Computed values

At the PBEsol + dilute-defect thermodynamics with r²SCAN vibrations level, Mo on Si's site paired with interstitial Si in MoSi2 (space group I4/mmm) (lowest such form found) (remark: not checked against measurements; may not be converged with the cell's size) shows a log10 of the equilibrium defect concentration per lattice site at 400 °C in the stoichiometric crystal of -59.6, a base-10 logarithm of the equilibrium number of defects per lattice site at 400 °C in off-stoichiometric material with 0.2 at.% excess molybdenum of -39.3 and a base-10 logarithm of the equilibrium number of defects per lattice site at 400 °C in off-stoichiometric material with 0.2 at.% excess silicon of -74.1.